We ran HISS on Ge substituting for Si (site 1 of 2) in Pt2Si (P-62m) (11.1% Ge) and found that its near-Fermi-level density of states (DOS, window half-width ≈ 0.4 eV) is 0.129 states/eV per atom.
When Sn substituting for Co in Sr2CoNbO6 (Fm-3m) (1 in 4) is calculated with PBEsol+DMFT, the largest long-lived d-shell local moment in the paramagnetic state is 3.713 Bohr magnetons and the largest instantaneous d-shell magnetic moment is 3.750 Bohr magnetons.
We ran r2SCAN+D4 on arsenic at the selenium position (AsSe) in rhombohedral CdHg<sub>3</sub>SeTe<sub>3</sub> (R3m, no. 160) (1 in every 4 substituted) and found that its calculated energy gap between occupied and unoccupied states is 0.000 eV.
We ran GGA-PBEsol on a (110) thin film of ZrTiCu (~9 Å thick, outermost Cu replaced by Au) and found that its average nearest-neighbor distance is 2.701 angstrom, its separation of the outermost nuclei along the surface normal is 6.680 angstrom and its nearest-neighbor distance between a substituted site and the rest of the film is 2.633 angstrom.
When orthorhombic Sr<sub>2</sub>CdSb<sub>2</sub> (Cmc2<sub>1</sub>, no. 36) is calculated with MACE-MPA-0 (machine-learned potential), the ΔH<sub>f</sub> is -0.83 eV/atom.
When tetragonal TiPt (P4/mmm, no. 123) is calculated with HSE06 hybrid DFT, the near-Fermi-level density of states (DOS, window half-width ≈ 0.4 eV) is 0.753 states/eV per atom.
We ran r2SCAN meta-GGA on monoclinic CaMg<sub>2</sub>Al<sub>2</sub>N<sub>4</sub> (Cm, no. 8) and found that its median optical transition energy is 7.490 eV.
We ran HSE06+D3(BJ) on vanadium at the tungsten position (next to 5 S and 1 Te) in monoclinic W<sub>3</sub>S<sub>4</sub>Te<sub>2</sub> (Cm, no. 8) (1 in every 9 substituted) (remark: doubtful: it includes the strain energy of another functional's geometry) and found that its substitution energy is -0.23 eV.